interstitial O near the monoclinic HfO2(001)/amorphous SiO2 interface, 2.2 Å into the monoclinic HfO2 from interface 1, bonded to 2 Hf + 1 O at charge +2, bonded to 2 Hf + 1 Si at charge -2
functional: HSE06 hybrid DFT
remark: one site in one model; a metastable level; the defect moves or rebonds away from this site; not converged with the cell's size; its depth differs with its charge; this method missed its lab check
optical charge-transition level (-1 → -2) above EV of m-HfO2: 3.49 eV
lattice relaxation energy following the vertical -1 → -2 transition: 1.84 eV
optical charge-transition level (-2 → -1) above EV of m-HfO2: 0.44 eV
lattice relaxation energy following the vertical -2 → -1 transition: 1.21 eV
mass-weighted atomic displacement on charge capture or emission, ΔQ (-1/-2): 4.2 amu^½ Å

α-Al2O3 (R-3c, no. 167), nearest-neighbor Hf_Al–Ga_Al pair, charge 0, spin 1/2, about C3 symmetry, nucleus: Al with 6 O at 1.84 to 1.99 Å, 3.37 Å from the atom with the most spin, mean of 3 alike
functional: r2SCAN on HSE06 geometries
remark: this charge is never the stable one; the isotropic part lacks core polarization
a_iso(²⁷Al): 4.24 MHz
²⁷Al anisotropic hyperfine constant b (A∥ = a + 2b): 0.45 MHz

amorphous SiO2 with a surface Si-CH3 density of 4.1 nm⁻², C atom (in C7H6O; bonded to H and 2 C; one of 5 alike) of reacted benzaldehyde (turned into C8H9O (with CH3 from the slab, on Si)), adsorption density 0.69 nm⁻²
functional: HSE06 ΔSCF on r2SCAN+rVV10 geometries
remark: not checked against measurements; one small patch, and a learned potential made the glass; other products may be lower
core-level C 1s binding-energy shift (relative to C bonded to H and 2 C in gaseous benzaldehyde, a mean over 5 such atoms): -1.60 eV

gas-phase conversion of SiH2I2 to SiH2ISiHCl2 via silylation by SiH2Cl2 with release of HI
functional: CCSD(T)//ωB97X-D3(BJ)
remark: not checked against measurements
enthalpy of reaction at 298 K: 75.9 kJ mol⁻¹

amorphous In-Ga-Zn oxide (In:Ga:Zn = 1:1:4), O atom (bonded to 1 Ga and 2 Zn at 1.86 to 1.95 Å), defect-free, quenched sample 5
functional: HSE06 on r2SCAN geometries
remark: such values missed their lab check; a learned potential made the glass
C_Q(¹⁷O): 5.90 MHz

hexagonal La2O3, Y_La defect, charge +1, spin 1/2, about C1 symmetry, nucleus: La with 7 O at 2.32 to 2.80 Å, 2.8 Å from the atom with the most spin
functional: PBEsol on HSE06 geometries
spin density integrated over the atom's Voronoi cell: -0.004 electrons

ZnF2 surface with (110) orientation, reaction Zn* + 2 F* + Hacnac(g) → Zn vacancy + ZnF(acnac)(g) + HF(g) (acnac = 4-iminopent-2-en-2-olate) at a top Zn atom (originally bonded to 5 F), surface unit cell of 1.65 nm²
functional: rev-vdW-DF2//r2SCAN+rVV10
remark: r2SCAN+rVV10 missed its lab check on which materials etch
overall reaction energy per removed atom: 2.63 eV

aluminum atom replacing selenium in a free-standing InSe monolayer
functional: r2SCAN+rVV10
remark: the same atoms are lower as another defect; such values missed their lab check
(0/+) CTL above the VBM: 0.61 eV
(0/+) CTL below the CBM: 1.46 eV
absolute (+1/0) transition level (vacuum level = 0): -5.66 eV

amorphous phase of In-Ga-Zn-O with 1:3:6 cation stoichiometry, Ga atom (neighbours O at 1.83, 1.85 and 1.92 Å; H at 1.58 Å; nearest metal Ga at 2.94 Å; 1.58 Å from the defect) at an O vacancy holding one H (charge -1; as H on metal; the missing O was bonded to 1 Ga and 3 Zn; nearest metals Ga at 1.8 Å, Zn at 2.0 Å, Zn at 2.0 Å, Zn at 2.6 Å and In at 3.3 Å)
functional: HSE06 ΔSCF on r2SCAN geometries
remark: not checked against measurements; a learned potential made the glass; it may ionize in a larger cell; metals trap two of the electrons, and in HSE06 such forms are almost never as stable as charge +1; without the cell's charged background, about 0.2 eV higher per unit of positive charge
ΔEB(Ga 2p) with respect to the pristine-film Ga average: 0.04 eV

bilayer of GaSe-type GaInS2 (S-Ga-In-S from the bottom) on SnS2 with its upper layer shifted 1/6 of the cell's long diagonal from AbC CaaC stacking, bottom-up site labels, anion sites upper case, layers lattice-matched by strain, AbC AbbA located at 1/3
functional: r2SCAN+rVV10
remark: not checked against measurements
energy relative to AbC AbbA stacking: 47.02 meV per unit cell
van der Waals gap (distance between facing atomic planes): 3.499 Å
potential step (top vacuum minus bottom vacuum): -414.2 mV

thermal atomic layer deposition of Ni2Al3 from sequential pulses of Ni(acac)2, Al(CH3)2Cl and H2 on the Al-terminated Ni2Al3(10-11) surface, doses: 10 Pa for 2 s then 100 Pa for 10 s then 100 Pa for 10 s, with 5 s purges, acac: acetylacetonate
functional: a mean-field microkinetic model on r2SCAN+rVV10//rev-vdW-DF2 (worse than guessing on published processes)
remark: this model missed its lab check; the precursor already loosens a ligand as it lands; the model has no sink for the precursor's carbon, so any that stays limits growth; saturation is unsure, as dense layers rebuild the surface; no growth of Ni2Al3, with solid C favoured; that may be false, as this functional puts deposition too far uphill
net number of Al atoms deposited per unit area per cycle at 200 °C: 0.00 atoms/nm²
net number of Ni atoms deposited per unit area per cycle at 200 °C: 0.00 atoms/nm²

Ta2N (P-31m), Pt on N's site, the lowest of the inequivalent sites
functional: optB86b-vdW on r2SCAN geometries
remark: not checked against measurements
solution energy of Pt relative to bulk Pt and N2: 7.46 eV